Computed values

Compound & Symmetry & Case & Method & Remark & ²⁹Si Fermi contact term [MHz] & ²⁹Si dipolar hyperfine coupling T (A∥ = a_iso + 2T) [MHz] \\
\hline
diamond cubic Si & Fd-3m & Bi on Si's site next to a vacancy of Si, charge -1, spin 1, about C3v symmetry, nucleus: Si with 4 Si at 2.36 to 2.37 Å, 3.92 Å from the atom with the most spin, mean of 6 alike & PBEsol on HSE06 geometries & the isotropic part lacks core polarization & -7.14 & -1.72 \\
4H-SiC & - & complex of a vanadium atom occupying a Si lattice site and a P atom occupying a C lattice site, 4H polytype, charge 0, spin 1, on the quasi-cubic site of C and the quasi-cubic site of Si, about C3v symmetry, nucleus: Si with 4 C at 1.84 to 1.93 Å, 2.69 Å from the atom with the most spin, mean of 3 alike & PBEsol on HSE06 geometries & the isotropic part lacks core polarization & -18.4 & -0.56 \\
beta-Si3N4 & - & Se atom occupying a N lattice site, charge +2, spin 1/2, on the N site with 3 Si at a mean 1.73 Å, about C3h symmetry, nucleus: Si with 4 N at 1.72 to 1.78 Å, 3.39 Å from the atom with the most spin, mean of 6 alike & DD-PBE0 on HSE06 geometries & the isotropic part lacks core polarization & 6.35 & -0.46 \\
HfSiO4 & I41/amd & Mn atom occupying a Hf lattice site, charge -1, spin 2, about C2v symmetry, nucleus: Si with 4 O at 1.63 to 1.64 Å, 3.62 Å from the atom with the most spin, mean of 2 alike & DD-PBE0 on HSE06 geometries & the isotropic part lacks core polarization & -2.16 & -0.42 \\